Calculated properties

When NbMnP2 in #164 (at 3 GPa) is calculated with MACE-MPA-0 (machine-learned potential), the volume is 14.0 Å3/atom.
We ran r2SCAN meta-GGA on Al2GaN3 in #21 (at 5 GPa) and found that its volume is 10.5 Å3/atom.